Task: estimate the r2SCAN+rVV10 result for HgBi2 (P-3m1).
Answer: mass density 10.64 g/cm^3, formation energy ΔE_cp relative to the most competing phases 59 meV/atom, cohesive energy 1.86 eV/atom and total DOS at the Fermi energy 0.28 per eV per atom

Q: What does r2SCAN+U give for Fe3O8 (No. 148)?
A: The elastic shear modulus is 67 GPa and the Young's modulus (Y) is 172 GPa.

Task: estimate the r2SCAN+rVV10 result for BeDyCsTe3 (No. 63).
Answer: cell volume per atom 34.5 A^3/atom

Q: What does an optimally tuned hybrid (PBE-based) give for sulvanite-type TaCu3S4?
A: The tuned fraction of short-range exact exchange is 23.2 % and the spread of the WF selected for tuning is 0.64 Å².